Calculations on Al2 As3 Ga2 N1 (space group P3m1) with HSE yield a theoretical band gap of 0.00 eV.
With PBEsol+DMFT, we obtain for Ti4S2Se5Te (space group P3m1) a theoretical band gap of 0.00 eV.
Calculations on ordered W1.5Mo1.5Ni (space group P4mm) with HSE12+SOC yield a theoretical band gap of 0.00 eV.
Calculations on Sc6CrIr5 (space group Immm) (at 6 GPa) with BLYP yield a theoretical band gap of 0.00 eV.
With HSE03, we obtain for Pd3Fe7 (space group C2/m) a theoretical band gap of 0.00 eV.
With BLYP, we obtain for Ga1 O3 Si1 (space group P-31m) a theoretical band gap of 3.11 eV.
Calculations on Re1 S6 Se2 Ta3 (space group Imm2) with r²SCAN yield a theoretical band gap of 0.00 eV.
Calculations on Co1 Ta5 W4 (space group P4/mmm) with N12 yield a theoretical band gap of 0.00 eV.
With r2SCAN+rVV10, we obtain for ordered TiSe1.5Te0.5 (space group R3m) (remark: doubtful: so small a gap may close between the k-points) a theoretical band gap of 0.07 eV.
Calculations on Pb1 Se3 Ti1 (space group Amm2) (on the lattice of PbHfSe3) with GGA-PBEsol yield a theoretical band gap of 0.00 eV.
With HSE, we obtain for ZrWSnS6 (space group P3m1) a theoretical band gap of 0.00 eV.
With HSE, we obtain for Cu6AlGaPtO8 (space group F-43m) (remark: doubtful) a theoretical band gap of 1.54 eV.
With r²SCAN, we obtain for As4 Hg1 In4 Se1 (space group R3m) (+1.5% shear strain between [0001] and [1-100]) a theoretical band gap of 0.00 eV.
With GGA-PBEsol, we obtain for Nb2 Rh3 (space group Immm) a theoretical band gap of 0.00 eV.
Calculations on Bi1 Ti1 (space group Pm-3m) with HSE yield a theoretical band gap of 0.00 eV.
Calculations on Br6 Hf1 Li2 (space group P-31m) with HSE06+D3(BJ) yield a theoretical band gap of 4.30 eV.